Computed values

PBE gives Cu₂SiO₄ (I4₁/amd, tetragonal) (remark: doubtful: it includes the strain energy of another functional's geometry) a ΔEf of -1.4 eV/atom.